Computed values

| Crystal | Case | Method | Remark | ⁶⁷Zn quadrupolar coupling constant C_Q [MHz] |
|---|---|---|---|---|
| InGaZnO4 (amorphous) | Zn atom (bonded to 4 O; 2.27 Å from the defect) at an O vacancy holding one H (charge +1; as H on metal; the missing O was bonded to 1 Ga and 2 Zn; nearest metals Ga at 1.7 Å, Zn at 2.2 Å, Zn at 2.3 Å, Ga at 3.2 Å and Ga at 3.4 Å) | LAK on r2SCAN geometries | such values missed their lab check; a learned potential made the glass; the sign means little, as η is near 1 | 41.1 |